Simulation summary

Cu2O in Cmcm; HSEsol (remark: doubtful: it includes the strain energy of another functional's geometry); total energy with respect to the Pn3̄m structure 98.04 meV per atom